DFT results

DFT-r2SCAN predicts that an O atom (bonded to 1 In, 1 Ga and 1 Zn; 3.07 Å from the defect) at an O vacancy (charge +2; the missing O was bonded to 3 In and 1 Zn; nearest metals In at 2.2 Å, In at 2.4 Å, Zn at 2.5 Å, In at 2.5 Å and Zn at 3.1 Å) in non-crystalline InGaZnO4 (remark: such values missed their lab check; a learned potential made the glass) has a NQCC C_Q for ¹⁷O of -5.59 MHz and a quadrupole asymmetry parameter η of 0.72.